DFT results

crystal  symmetry  theory  optical dielectric constant  lattice contribution to the static dielectric constant  refr. index  optical birefringence  normal-incidence reflectivity from ε$_∞$  electronic dipole polarizability [Å³ per formula unit]
BaSrAuSb  F$\bar{4}$3m  r2SCAN and r2SCAN+rVV10  16.5  10.9  4.06  0.000  0.366  25.9